At the HSE level, Ti on B's site in Al7BN8 [Cm] (an ordered alloy) shows a nearest-neighbour Ti–N distance, charge state +1 of 1.92 Å, a titanium displacement from the lattice site in the +1 charge state of 0.12 Å, a nearest-neighbour Ti–N distance, charge state 0 of 1.98 Å, a titanium displacement from the lattice site in the 0 charge state of 0.23 Å, a nearest-neighbour Ti–N distance, charge state -1 of 2.12 Å and a titanium displacement from the lattice site in the -1 charge state of 0.31 Å.